Computed values

Cd11RuTe12 in C2 by WC => largest spin moment on one atom 1.294 μB